RbCdSbBr₅Cl (P1, no. 1); DFT (LDA) (remark: doubtful: it includes the strain energy of another functional's geometry); ΔH_mix relative to RbCdSbCl₆ (P312) and RbCdSbBr₆ (P312): -1.510 meV per atom